clean, flat fcc Ir(111) surface (1×1 lateral periodicity) was studied in r2SCAN + Boltzmann transport (remark: this method missed its lab check), where its diffuseness 1 - p of electron scattering (share of drift momentum lost, 0 if specular) equals 0.509, its added resistivity times thickness per surface of a thick film equals 2.98 μΩ cm nm, its diffuseness 1 - p of electron scattering (share of drift momentum lost, 0 if specular) (before relaxation) equals 0.506 and its added resistivity times thickness per surface of a thick film (if it were fully diffuse) equals 5.86 μΩ cm nm.
Within PBEsol + Boltzmann transport, Al-terminated CsCl-type NiAl(100) with 16.0 O atoms per nm², deposited at random and annealed (mean of 2 samples, 131 Å² surface cell) (remark: the same calculation in r2SCAN missed its lab check on pure metals) is found to have a diffuseness 1 - p of electron scattering (share of drift momentum lost, 0 if specular) of 0.455 and an added resistivity times thickness per surface of a thick film of 5.22 μΩ cm nm.
Within LAK + Boltzmann transport, Pnma Rh2Si(010) with one adsorbed O atom per cell (80 Å² surface cell) (remark: the same calculation in r2SCAN missed its lab check on pure metals; a wider cell would probably scatter more) is found to have a diffuseness 1 - p of electron scattering (share of drift momentum lost, 0 if specular) of 0.705, an added resistivity times thickness per surface of a thick film (averaged over current directions) of 16.90 μΩ cm nm, an added resistivity times thickness per surface of a thick film (current along [100]) of 22.94 μΩ cm nm, an added resistivity times thickness per surface of a thick film (current along [001]) of 10.85 μΩ cm nm, a diffuse-scattering cross-section per defect of 19.7 Å² and a rise in resistivity times thickness over the clean surface's, scaled to one defect per nm² of 4.73 μΩ cm nm.
Within LAK + Boltzmann transport, L12 Al3Zr(111) under a thin melt-quenched TiN layer (43 atoms/nm² layer, averaged over 2 samples, 116 Å² surface cell) (remark: the same calculation in r2SCAN missed its lab check on pure metals; a learned potential made the layer; so thin a layer can crystallize, which makes the result depend on the cell; a wider cell would probably scatter more; a lower electronic state was found but not used) is found to have a diffuseness 1 - p of electron scattering (share of drift momentum lost, 0 if specular) of 0.643 and an added resistivity times thickness per surface of a thick film of 11.31 μΩ cm nm.
bcc W(100) roughened by a two-layer-high mound of about one monolayer of its own atoms (161 Å² surface cell) was studied in r2SCAN + Boltzmann transport (remark: this method missed its lab check; the bare face reconstructs in this cell), where its diffuseness 1 - p of electron scattering (share of drift momentum lost, 0 if specular) equals 0.875 and its added resistivity times thickness per surface of a thick film equals 17.02 μΩ cm nm.
fcc Rh(111) slab with one O adsorbate atom per surface supercell (A = 100 Å² per surface cell) was studied in PBEsol + Boltzmann transport (remark: the same calculation in r2SCAN missed its lab check), where its diffuseness 1 - p of electron scattering (share of drift momentum lost, 0 if specular) equals 0.774, its added resistivity times thickness per surface of a thick film equals 4.04 μΩ cm nm, its diffuse-scattering cross-section per defect equals 15.2 Å² and its rise in resistivity times thickness over the clean surface's, scaled to one defect per nm² equals 0.79 μΩ cm nm.
Within PBEsol + Boltzmann transport, fluorite NiSi2(110) with a flat, clean surface (primitive surface cell) (remark: the same calculation in r2SCAN missed its lab check on pure metals) is found to have a diffuseness 1 - p of electron scattering (share of drift momentum lost, 0 if specular) of 0.270, an added resistivity times thickness per surface of a thick film (averaged over current directions) of 6.46 μΩ cm nm, an added resistivity times thickness per surface of a thick film (current along [1-10]) of 9.85 μΩ cm nm, an added resistivity times thickness per surface of a thick film (current along [001]) of 3.04 μΩ cm nm, a diffuseness 1 - p of electron scattering (share of drift momentum lost, 0 if specular) (before relaxation) of 0.171 and an added resistivity times thickness per surface of a thick film (if it were fully diffuse) of 23.89 μΩ cm nm.
I4/mmm Pt2Si(112) with one adsorbed F atom per cell (A = 137 Å² per surface cell) was studied in PBEsol + spin-orbit coupling + Boltzmann transport (remark: the same calculation in r2SCAN missed its lab check on pure metals), where its diffuseness 1 - p of electron scattering (share of drift momentum lost, 0 if specular) equals 0.820, its added resistivity times thickness per surface of a thick film (averaged over current directions) equals 25.53 μΩ cm nm, its added resistivity times thickness per surface of a thick film (current along [11-1]) equals 21.96 μΩ cm nm, its added resistivity times thickness per surface of a thick film (current along [1-10]) equals 29.11 μΩ cm nm, its diffuse-scattering cross-section per defect equals 0.9 Å² and its rise in resistivity times thickness over the clean surface's, scaled to one defect per nm² equals 0.28 μΩ cm nm.
bcc Mo(100) under a thin melt-quenched SiO2 layer deposited with about 4 extra O atoms per nm² (layer of 43 atoms per nm², mean of 2 samples, 159 Å² surface cell) was studied in LAK + Boltzmann transport (remark: the same calculation in r2SCAN missed its lab check; a learned potential made the layer; the bare face reconstructs in this cell), where its diffuseness 1 - p of electron scattering (share of drift momentum lost, 0 if specular) equals 0.789 and its added resistivity times thickness per surface of a thick film equals 10.61 μΩ cm nm.
Within PBEsol + Boltzmann transport, Ru-capped fcc Rh(111) (thin cap, melt-quenched) (32 atoms/nm² layer, averaged over 2 samples, 100 Å² surface cell) (remark: the same calculation in r2SCAN missed its lab check; a learned potential made the layer; so thin a layer can crystallize, which makes the result depend on the cell) is found to have a diffuseness 1 - p of electron scattering (share of drift momentum lost, 0 if specular) of 0.574 and an added resistivity times thickness per surface of a thick film of 3.00 μΩ cm nm.
Within LAK + Boltzmann transport, hcp Ru(10-10) with one adsorbed Ru atom per cell (cut with its top layer 0.78 Å above the next, 92 Å² surface cell) (remark: the same calculation in r2SCAN missed its lab check) is found to have a diffuseness 1 - p of electron scattering (share of drift momentum lost, 0 if specular) of 0.664, an added resistivity times thickness per surface of a thick film (averaged over current directions) of 4.49 μΩ cm nm, an added resistivity times thickness per surface of a thick film (current along [1-210]) of 5.51 μΩ cm nm, an added resistivity times thickness per surface of a thick film (current along [0001]) of 3.46 μΩ cm nm, a diffuse-scattering cross-section per defect of 19.1 Å² and a rise in resistivity times thickness over the clean surface's, scaled to one defect per nm² of 1.29 μΩ cm nm.
fcc Cu(111) roughened by 0.75 monolayer of its own atoms on random lattice sites (mean of 2 samples, 89 Å² surface cell) was studied in LAK + Boltzmann transport (remark: the same calculation in r2SCAN missed its lab check), where its diffuseness 1 - p of electron scattering (share of drift momentum lost, 0 if specular) equals 0.507 and its added resistivity times thickness per surface of a thick film equals 5.95 μΩ cm nm.
CsCl-type RhAl(110) with an ordered adlayer of one O atom per primitive surface cell (primitive surface cell) was studied in r2SCAN + Boltzmann transport (remark: this method missed its lab check on pure metals; the layer's order was imposed; the layer has no moiré or disorder to scatter from), where its diffuseness 1 - p of electron scattering (share of drift momentum lost, 0 if specular) equals 0.125, its added resistivity times thickness per surface of a thick film (averaged over current directions) equals 3.53 μΩ cm nm, its added resistivity times thickness per surface of a thick film (current along [001]) equals 1.73 μΩ cm nm and its added resistivity times thickness per surface of a thick film (current along [1-10]) equals 5.39 μΩ cm nm.
Within PBEsol + Boltzmann transport, bcc molybdenum (211) surface beneath a thin MoO₂ film quenched from the melt (41 atoms/nm² layer, averaged over 2 samples, 146 Å² surface cell) (remark: the same calculation in r2SCAN missed its lab check; a learned potential made the layer; a lower electronic state was found but not used) is found to have a diffuseness 1 - p of electron scattering (share of drift momentum lost, 0 if specular) of 0.716, an added resistivity times thickness per surface of a thick film (averaged over current directions) of 7.98 μΩ cm nm, an added resistivity times thickness per surface of a thick film (current along [1-1-1]) of 6.80 μΩ cm nm and an added resistivity times thickness per surface of a thick film (current along [01-1]) of 9.15 μΩ cm nm.
Within r2SCAN + Boltzmann transport, Pmmn Cu3Al(100) with one adsorbed F atom per cell (92 Å² surface cell, with the a axis shorter than b) (remark: this method missed its lab check on pure metals) is found to have a diffuseness 1 - p of electron scattering (share of drift momentum lost, 0 if specular) of 0.247, an added resistivity times thickness per surface of a thick film (averaged over current directions) of 4.13 μΩ cm nm, an added resistivity times thickness per surface of a thick film (current along [001]) of 3.93 μΩ cm nm, an added resistivity times thickness per surface of a thick film (current along [010]) of 4.33 μΩ cm nm, a diffuse-scattering cross-section per defect of 13.0 Å² and a rise in resistivity times thickness over the clean surface's, scaled to one defect per nm² of 2.18 μΩ cm nm.
B20 RhSi(110)-Si surface, clean and flat (cut with its top layer 0.61 Å above the next (Rh/Si) layer, primitive surface cell) was studied in PBEsol + Boltzmann transport (remark: the same calculation in r2SCAN missed its lab check on pure metals; leaves out conduction by topological surface states), where its diffuseness 1 - p of electron scattering (share of drift momentum lost, 0 if specular) equals 0.147, its added resistivity times thickness per surface of a thick film (averaged over current directions) equals 20.70 μΩ cm nm, its added resistivity times thickness per surface of a thick film (current along [001]) equals 19.76 μΩ cm nm, its added resistivity times thickness per surface of a thick film (current along [1-10]) equals 21.64 μΩ cm nm, its diffuseness 1 - p of electron scattering (share of drift momentum lost, 0 if specular) (before relaxation) equals 0.140 and its added resistivity times thickness per surface of a thick film (if it were fully diffuse) equals 140.84 μΩ cm nm.
Within PBEsol + Boltzmann transport, fcc Ir(111) capped with a thin melt-quenched Si₃N₄ layer (48 atoms/nm² layer, averaged over 2 samples, 102 Å² surface cell) (remark: the same calculation in r2SCAN missed its lab check; a learned potential made the layer) is found to have a diffuseness 1 - p of electron scattering (share of drift momentum lost, 0 if specular) of 0.813 and an added resistivity times thickness per surface of a thick film of 4.78 μΩ cm nm.
Within PBEsol + Boltzmann transport, CsCl-type RuAl(110) with an ordered adlayer of one H atom per primitive surface cell (1×1 lateral periodicity) (remark: the same calculation in r2SCAN missed its lab check on pure metals; the layer's order was imposed; the layer has no moiré or disorder to scatter from) is found to have a diffuseness 1 - p of electron scattering (share of drift momentum lost, 0 if specular) of 0.440, an added resistivity times thickness per surface of a thick film (averaged over current directions) of 4.79 μΩ cm nm, an added resistivity times thickness per surface of a thick film (current along [001]) of 0.47 μΩ cm nm and an added resistivity times thickness per surface of a thick film (current along [1-10]) of 9.11 μΩ cm nm.
the (110) surface of fluorite CoSi₂ with one F adatom per cell (A = 120 Å² per surface cell) was studied in LAK + Boltzmann transport (remark: the same calculation in r2SCAN missed its lab check on pure metals; the bare face reconstructs in this cell), where its diffuseness 1 - p of electron scattering (share of drift momentum lost, 0 if specular) equals 0.605, its added resistivity times thickness per surface of a thick film (averaged over current directions) equals 10.64 μΩ cm nm, its added resistivity times thickness per surface of a thick film (current along [1-10]) equals 9.53 μΩ cm nm, its added resistivity times thickness per surface of a thick film (current along [001]) equals 11.78 μΩ cm nm, its diffuse-scattering cross-section per defect equals 37.1 Å² and its rise in resistivity times thickness over the clean surface's, scaled to one defect per nm² equals 6.51 μΩ cm nm.
Within LAK + Boltzmann transport, fcc Al(111) with 8.1 H atoms per nm², deposited at random and annealed (mean of 2 samples, 111 Å² surface cell) (remark: the same calculation in r2SCAN missed its lab check) is found to have a diffuseness 1 - p of electron scattering (share of drift momentum lost, 0 if specular) of 0.789 and an added resistivity times thickness per surface of a thick film of 7.63 μΩ cm nm.
Within r2SCAN + Boltzmann transport, CsCl-structured IrAl(110) with a thin TaN capping layer made by melt-quenching (43 atoms/nm² layer, averaged over 2 samples, 101 Å² surface cell) (remark: this method missed its lab check on pure metals; a learned potential made the layer; a wider cell would probably scatter more) is found to have a diffuseness 1 - p of electron scattering (share of drift momentum lost, 0 if specular) of 0.383, an added resistivity times thickness per surface of a thick film (averaged over current directions) of 16.63 μΩ cm nm, an added resistivity times thickness per surface of a thick film (current along [001]) of 9.78 μΩ cm nm and an added resistivity times thickness per surface of a thick film (current along [1-10]) of 23.26 μΩ cm nm.
C54 TiSi2(100) with a flat, clean surface (primitive surface cell, with a the shortest axis and c the longest) was studied in PBEsol + Boltzmann transport (remark: the same calculation in r2SCAN missed its lab check on pure metals), where its diffuseness 1 - p of electron scattering (share of drift momentum lost, 0 if specular) equals 0.429, its added resistivity times thickness per surface of a thick film (averaged over current directions) equals 11.27 μΩ cm nm, its added resistivity times thickness per surface of a thick film (current along [010]) equals 10.55 μΩ cm nm, its added resistivity times thickness per surface of a thick film (current along [001]) equals 12.00 μΩ cm nm, its diffuseness 1 - p of electron scattering (share of drift momentum lost, 0 if specular) (before relaxation) equals 0.385 and its added resistivity times thickness per surface of a thick film (if it were fully diffuse) equals 26.27 μΩ cm nm.
Within r2SCAN + Boltzmann transport, fcc Ir(110) capped with a thin melt-quenched Al₂O₃ layer (52 atoms/nm² layer, averaged over 2 samples, 125 Å² surface cell) (remark: this method missed its lab check; a learned potential made the layer) is found to have a diffuseness 1 - p of electron scattering (share of drift momentum lost, 0 if specular) of 0.717, an added resistivity times thickness per surface of a thick film (averaged over current directions) of 5.01 μΩ cm nm, an added resistivity times thickness per surface of a thick film (current along [1-10]) of 3.84 μΩ cm nm and an added resistivity times thickness per surface of a thick film (current along [001]) of 6.17 μΩ cm nm.
Within r2SCAN + Boltzmann transport, CsCl-type IrAl(110) with a thin melt-quenched Ru overlayer (32 atoms/nm² layer, averaged over 2 samples, 101 Å² surface cell) (remark: this method missed its lab check on pure metals; a learned potential made the layer; so thin a layer can crystallize, which makes the result depend on the cell; a wider cell would probably scatter more) is found to have a diffuseness 1 - p of electron scattering (share of drift momentum lost, 0 if specular) of 0.304, an added resistivity times thickness per surface of a thick film (averaged over current directions) of 13.20 μΩ cm nm, an added resistivity times thickness per surface of a thick film (current along [001]) of 4.16 μΩ cm nm and an added resistivity times thickness per surface of a thick film (current along [1-10]) of 21.98 μΩ cm nm.